DFT results

## β-GaN
PBE0@PBE results
calculated E_g^dir: 3.670 eV
measured: band gap 3.28 eV (zincblende)